Computed values

r2SCAN+rVV10 with HSE06 band edges predicts that magnesium at the indium position in BiIn3Te6 (space group No. 11) (2e site at (0.46, 0.25, 0.66), most favorable growth conditions for the defect) (remark: further charges may be stable) has a formation energy at the VBM for charge state -1 of 0.17 eV.